Simulation summary

r2SCAN+rVV10 gives R3̄ ZnTiO₃(0001) on Fm3̄m Mg₂Si(111) a work of separation of 1.61 J m-2, a shortest interatomic distance across the interface of 1.97 Å and an interface dipole (ID) of 0.309 eV.

r2SCAN+rVV10 predicts that Imma NiFe₂O₄(100) [spinel (110)] on P4₂/mnm SnO₂(100) has a work of separation of 1.86 J m-2, a shortest interatomic distance across the interface of 1.88 Å and an interface dipole (ID) of -0.444 eV.

r2SCAN+rVV10 predicts that I4̄2d CuAlTe₂(001) on I4̄ ZnIn₂Te₄(001), coincidence cell 3 has a work of separation of 0.457 J m-2, a shortest interatomic distance across the interface of 2.78 Å and an interface dipole (ID) of 0.666 eV.

r2SCAN+rVV10 gives I4/mcm Mo₅Si₃(110) on P3₁21 GeO₂(101̄1) (remark: this method failed a lab check: work of separation) a work of separation of 1.91 J m-2.

r2SCAN+rVV10 gives Ti₅P₂Te₄ in bilayer form a perpendicular interlayer spring constant per unit area (k⊥) of 40.3 GPa/nm, an interlayer shear force constant per unit area of 13.4 GPa/nm and a z_min(upper-layer nuclei) − z_max(lower-layer nuclei) of 3.43 Å.

r2SCAN+rVV10 with HSE06 band edges predicts that Imma MgB7(011) on I4/mmm Ba2HfS4(110) has a VBM of MgB₇ relative to Ba₂HfS₄ of 0.861 eV and a CBM of MgB₇ relative to Ba₂HfS₄ of 1.39 eV.

r2SCAN+rVV10 predicts that P-3m1 NiTe2(0001) on P63/m AcCl3(10-10) (remark: this method failed a lab check: work of separation) has a work of separation of 0.162 J m-2.

HSE06 + spin-orbit coupling gives In₀.₉₃₇₅Al₀.₀₆₂₅As₀.₈₇₅Sb₀.₁₂₅/In₀.₆₈₇₅Al₀.₃₁₂₅As₀.₇₅Sb₀.₂₅ on a (001) GaSb substrate a CBM of In₀.₆₈₇₅Al₀.₃₁₂₅As₀.₇₅Sb₀.₂₅ relative to In₀.₉₃₇₅Al₀.₀₆₂₅As₀.₈₇₅Sb₀.₁₂₅ of 0.361 eV, a VBM of In₀.₉₃₇₅Al₀.₀₆₂₅As₀.₈₇₅Sb₀.₁₂₅ relative to In₀.₆₈₇₅Al₀.₃₁₂₅As₀.₇₅Sb₀.₂₅ of -0.00617 eV, a theoretical bandgap of In₀.₉₃₇₅Al₀.₀₆₂₅As₀.₈₇₅Sb₀.₁₂₅ of 0.250 eV and a theoretical bandgap of In₀.₆₈₇₅Al₀.₃₁₂₅As₀.₇₅Sb₀.₂₅ of 0.605 eV.

r2SCAN+rVV10 predicts that Pa-3 PtP2(100) on F-43m BN(100) has a shortest interatomic distance across the interface of 1.62 Å.

a dielectric-dependent hybrid + spin-orbit coupling predicts that AgNbO3/KNb0.25Sb0.75O3 on BiAl0.75Lu0.25O3(001) (remark: this method failed a lab check: barrier for electrons) has a CBM of KNb₀.₂₅Sb₀.₇₅O₃ relative to AgNbO₃ of 0.205 eV.

r2SCAN+rVV10 with HSE06 band edges gives Pm-3m FeCo(110) on R-3m BaGeF6(01-12) (remark: this method failed a lab check: a barrier's change between two metals on one substrate) an n-type Schottky barrier of 1.96 eV and a p-type Schottky barrier of 6.59 eV.

r2SCAN+rVV10 with HSE06 band edges predicts that the Pm3̄m Pd₃Sn(110)/F4̄3m AlAs(110) contact (remark: this method failed a lab check: a barrier's change between two metals on one substrate) has an n-type Schottky barrier of 1.23 eV and a p-type Schottky barrier of 0.746 eV.

r2SCAN+rVV10 predicts that Im3̄m Na(110) on Cmcm Zr₃AlN(001) has a work of separation of 1.10 J m-2, a shortest interatomic distance across the interface of 3.07 Å and a ΔΦ (Na relative to Zr₃AlN) of -1.04 eV.

r2SCAN+rVV10 predicts that Pa3̄ PdAs₂(100) on Fm3̄m TiC(100) has a work of separation of 1.72 J m-2, a shortest interatomic distance across the interface of 1.98 Å and a ΔΦ (PdAs₂ relative to TiC) of 0.383 eV.

r2SCAN+rVV10 with HSE06 band edges gives the Im3̄m Ta(100)/R3̄m AgScO₂(011̄2) contact (remark: this method failed a lab check: a barrier's change between two metals on one substrate) an n-type Schottky barrier of 0.302 eV and a p-type Schottky barrier of 3.22 eV.

HSE06 + spin-orbit coupling predicts that Ge/In₀.₀₆₂₅Al₀.₆₈₇₅Ga₀.₂₅As₀.₀₆₂₅P₀.₇₅Sb₀.₁₈₇₅ on a (110) GaAs substrate has a VBM of Ge relative to In₀.₀₆₂₅Al₀.₆₈₇₅Ga₀.₂₅As₀.₀₆₂₅P₀.₇₅Sb₀.₁₈₇₅ of 0.935 eV, a theoretical bandgap of Ge of 0.711 eV and a theoretical bandgap of In₀.₀₆₂₅Al₀.₆₈₇₅Ga₀.₂₅As₀.₀₆₂₅P₀.₇₅Sb₀.₁₈₇₅ of 1.64 eV.

HSE06 predicts that ordered Mg₀.₅Zn₀.₅S [Pna2₁] has a minimum vertical separation between the two lowest conduction bands near the CBM (HSE06, up to 5 eV) of 0.98 eV.

r2SCAN+rVV10 gives P21/c LaTaO4(001) on Pmc21 AlGaN2(100) [wurtzite (11-20)] a work of separation of 1.59 J m-2, a shortest interatomic distance across the interface of 1.78 Å and an interface dipole (ID) of -0.805 eV.

r2SCAN+rVV10 predicts that I41/amd Zr9S2(101) on P63/mmc Mg(0001) has a work of separation of 1.75 J m-2, a shortest interatomic distance across the interface of 2.55 Å and a ΔΦ (Zr₉S₂ relative to Mg) of -0.364 eV.

r2SCAN predicts that a Ba₃Ag/a-ZrO₂ stack (remark: a learned potential made the glass) has a vacuum WF of the gate electrode with the dielectric removed of 2.33 eV.

r2SCAN predicts that Y₃TaN₄ [Cmmm] has an enthalpy of formation of -1.7 eV atom⁻¹.

r2SCAN+rVV10 predicts that P6₃mc GaN(101̄0) on Fdd2 PdF₄(010) has a shortest interatomic distance across the interface of 1.45 Å.

r2SCAN+rVV10 with HSE06 band edges gives Fd-3m TiW(100) [bcc (100)] on I41/amd ZrSiO4(110) (remark: this method failed a lab check: a barrier's change between two metals on one substrate) an n-type Schottky barrier of 1.38 eV and a p-type Schottky barrier of 5.11 eV.

r2SCAN+rVV10 gives F4̄3m GaP(110) on Amm2 BaTiO₃(010) a work of separation of 1.24 J m-2, a shortest interatomic distance across the interface of 1.97 Å and an interface dipole (ID) of 2.12 eV.

r2SCAN+rVV10 predicts that the W(110)/BaO(001) (rock salt structure) interface has an interface spacing of 2.38 Å.

r2SCAN+rVV10 predicts that P3̄m1 Ge₂Sb₂Te₅(0001) on Fm3̄m PbF₂(111) has a work of separation of 0.348 J m-2, a shortest interatomic distance across the interface of 3.55 Å and an interface dipole (ID) of -0.0130 eV.

r2SCAN+rVV10 gives Immm V₃B₄(110) on P4₂/mnm MgTa₂O₆(100) (remark: this method failed a lab check: work of separation) a work of separation of 1.55 J m-2.

r2SCAN gives the La₃AlO₆(221) surface [Cmc2₁] (remark: may be polar) a specific surface energy of 1.0 J m-2.

r2SCAN+rVV10 predicts that I4₁/amd Sn(100) on Fm3̄m ScAs(100) has a work of separation of 0.822 J m-2, a shortest interatomic distance across the interface of 2.86 Å and a ΔΦ (Sn relative to ScAs) of -0.229 eV.

r2SCAN+rVV10 gives F4̄3m SiC(110) on Fd3̄m La₂Hf₂O₇(110) a work of separation of 1.39 J m-2, a shortest interatomic distance across the interface of 1.67 Å and an interface dipole (ID) of 1.46 eV.

r2SCAN+rVV10 with HSE06 band edges gives Imma NiFe2O4(011) [spinel (111)] on R-3m Ba3P2O8(0001) a CBM of NiFe₂O₄ relative to Ba₃P₂O₈ of -5.26 eV.

r2SCAN+rVV10 gives I4/mmm In(110) on Im-3m Mo(110), fit 2 a work of separation of 2.68 J m-2, a shortest interatomic distance across the interface of 2.81 Å and a ΔΦ (In relative to Mo) of -0.676 eV.